Compound  Case  Theory  Average Z*<sub>Born</sub>(Zr) [e]  Average Z*<sub>Born</sub>(O) [e]
ZrO<sub>2</sub> in the monoclinic P21/c phase  pinned to the (111) surface mesh of the polar phase at +1% biaxial strain, own lowest-energy film orientation  r2SCAN+rVV10  5.32  -2.66
Pca2₁ ZrO<sub>2</sub> with an uncompensated oxygen-vacancy concentration of 1.56% of the O sublattice  (111) film under +2% biaxial epitaxial strain, Zr<sub>32</sub>O<sub>63</sub> cell  r2SCAN+rVV10  5.33  -2.71